Calculated properties

monoclinic Rb$_{2}$NaLiZn$_{2}$O$_{4}$ (space group No. 8) / DFT-HSE06 (remark: doubtful: it includes the strain energy of another functional's geometry) / RbLiZnO$_{2}$–RbNaZnO$_{2}$ mixing energy (C2/m endmembers as reference): 13.59 meV/atom